SrCaTe2 (P4/mmm); GGA-PBEsol (remark: doubtful); electron effective mass 0.34 m_e
LiBiSeTe (Pmn21), uniaxial [001] strain of +2%; GLLB-SC; electron effective mass 0.31 m_e
Sr2HfSnO6 (Fm-3m), at 4.5 GPa; r²SCAN; electron effective mass 0.37 m_e
GeSiO4 (P21/c); r²SCAN (remark: doubtful: the differences between the cells may be largely numerical noise or rounding); electron effective mass 0.38 m_e
gallium niobate (GaNbO4) (Pmc21), [100]–[010] shear strain: +1.5%; GGA-PBE (remark: doubtful); electron effective mass 2.32 m_e
Cd4Mn2S3Se3 (P3m1), lattice fixed to that of Cd4Zn2S3Se3; PBEsol+U; electron effective mass 0.09 m_e
Sc2InAlN4 (P2/m); GGA-PBE; electron effective mass 0.51 m_e
HgZn5S4Se2 (Cm), (001) biaxial strain, ε = +1%; GGA-PBE; electron effective mass 0.11 m_e
CdZn4S5 (I-4m2), (110) biaxial strain, ε = +2%; GGA-PBE; electron effective mass 0.16 m_e
LuB3O6 (C2); GGA-PBE; electron effective mass 0.61 m_e
CsLiO (P63/mmc); optB88-vdW; electron effective mass 0.49 m_e
Ta3NbO10 (Pm); TPSS (remark: doubtful); electron effective mass 0.47 m_e
cadmium metastannate (CdSnO3) (R32); r2SCAN+rVV10; electron effective mass 0.18 m_e
BiIn3O6 (R3), +2% biaxial strain in the (0001) plane, other dimensions held; GGA-PBEsol; electron effective mass 0.86 m_e
cubic barium chloride (Fm-3m), ε = +1.5% along [001], all other strain components zero; GGA-PBEsol (remark: doubtful); electron effective mass 0.40 m_e
Ga3Al2InN6 (P31m); GGA-PBEsol; electron effective mass 0.20 m_e
In3GaAl2N6 (P3m1); optB88-vdW; electron effective mass 0.10 m_e
TiSi3O8 (P3m1), +1.5% biaxial strain in the (10-10) plane; GGA-PBEsol (remark: doubtful); electron effective mass 4.78 m_e
Al6Sb5As (Pm), uniaxial [100] strain of +1.5%; GGA-PBEsol; electron effective mass 0.12 m_e
TlBiTeSe (C2/m); LDA; electron effective mass 0.09 m_e
HfPtSi (F-43m); GGA-PBE; electron effective mass 1.10 m_e
Rb3Ge3Br2ClI6 (Cm), (001) biaxial strain, ε = +1.5%; GGA-PBEsol; electron effective mass 0.10 m_e
TlGa3AlP5 (R3m); LAK (remark: doubtful); electron effective mass 0.28 m_e
Li5BiO (F-43m), at p = 8 GPa; PBE+D3(BJ); electron effective mass 0.11 m_e